Compound, Space group, Case, Theory, ΔE_sub [eV]
tetragonal F4 O2 Rb2 Te1, I4/m, "cesium on the rubidium site (Cs(Rb)), 1 of 8 replaced", r²SCAN, 0.0